DFT results

Task: estimate the ωB97X-D3(BJ) result for gaseous MoO2Cl2(thf) (name: dichlorodioxo(tetrahydrofuran)molybdenum).
Answer: min ∠O-Mo-O 83 ° and ∠(O–Mo–O)_max 173 °